DFT (PBEsol) run on tetragonal AlGa2InAs4 in P-42m, Sn_In, 1 in 4 finished: substitution energy = 1.0 eV